DFT results

Q: What does optB88-vdW//r2SCAN+rVV10 give for the reaction O-H* + Hf(MeCp)2Me2 → O-Hf(MeCp)Me2* + MeCpH (Hf(MeCp)2Me2 = dimethylbis(methylcyclopentadienyl)hafnium) on β-phase Si3N4(0001) covered by 6.0 OH and 6.0 NH per nm² (1.50 nm² cell) (remark: not checked against measurements; the slab has a lower form)?
A: The reaction energy before product desorption, relative to the separated reactants is -1.22 eV, the reaction energy between isolated reactants and isolated products is -0.59 eV and the E_des of the gaseous product is 0.62 eV.